Calculated properties

Pt₃Ni₂GeSi₄ in Amm2, orthorhombic by rMS-RPBEl → calculated VBM–CBM gap 0.00 eV